r2SCAN molecular dynamics run on initially bare TiN(100), then modified (N replaced by 2 O: 2.8 per nm²), recoil ejection of TiO from the surface, kick along the outward normal to the group TiO as a whole, which has 3 Ti-N and 2 Ti-O bonds to the surface and whose Ti lies 1.64 Å below the highest atom, 0.71 nm² cell at 0 K, one trajectory after a recoil of 6.981 eV finished: vertical displacement of TiO at 13.03 fs = 0.580 angstrom, vertical displacement of TiO at 24.05 fs = 1.02 angstrom, vertical displacement of TiO at 40.03 fs = 1.53 angstrom, vertical displacement of TiO at 59.68 fs = 2.02 angstrom, vertical displacement of TiO at 84.94 fs = 2.51 angstrom, vertical displacement of TiO at 115.82 fs = 3.01 angstrom